Ir(111)-(2×2) with 0.25 ML of O in fcc sites, C atom (bonded to H, 2 C and Ir; C-C 1.43 to 1.51 Å, C-Ir 2.18 Å; one of 4 alike) of intact adsorbed (1,3-cyclohexadiene)(methylcyclopentadienyl)iridium, adsorbed at an areal density of 0.98/nm²
functional: r2SCAN ΔSCF on r2SCAN+rVV10 geometries
remark: its lab check passed, but had no case like this; partly dissociated, with a bond stretched by over 18%; a bond of the surface opens
core-level C 1s binding energy (from the Fermi level, calibrated to one measured line): 284.10 eV

bare AlN(10-10), C atom (in C4H10AlO; bonded to 3 H and Al) of reacted AlMe2(OiPr) (split into C4H10AlO (on Al and N) and CH3 (on Al)), coverage 0.59 per nm²
functional: HSE06 ΔSCF on r2SCAN+rVV10 geometries
remark: its lab check passed, but had no case like this; other products may be lower
core-level C 1s binding energy (from the vacuum level of the adsorbate-free surface, calibrated to one measured line): 288.71 eV